DFT results

monoclinic RhVO4 (Cc, no. 9) by r²SCAN+U -> magnetic moment per atom 0.00 μB/atom
monoclinic Co5Pt2 (C2/m, no. 12) by r2SCAN -> bulk modulus K 218 GPa
rhombohedral Sn4As3 (R-3m, no. 166) by r2SCAN -> enthalpy of formation -0.05 eV per atom
rhombohedral HfAs (R3m, no. 160), spin-orbit: if heavy by the bands' velocities (r²SCAN, with PBEsol's spin-orbit correction) -> intraband plasma energy at the r2SCAN level 1.55 eV